Mn₂TaP₂ [#139] by optPBE-vdW → density of states within about 0.2 eV of the Fermi energy 0.956 states/eV per atom
Al₂Ir₂FeMnNb₂ [#115] by PBEsol → density of states within about 0.2 eV of the Fermi energy 0.272 states/eV per atom, spin polarisation near the Fermi level 69.42 %, largest local magnetic moment (spin contribution) 1.231 μ_B
Ga₂Au₂ZrMg₂ [#166] by PBEsol → volume per atom 18 Å³/atom
V₂Co₂Se₃S₃ [#6] by PBEsol → density of states within about 0.2 eV of the Fermi energy 0.570 states/eV per atom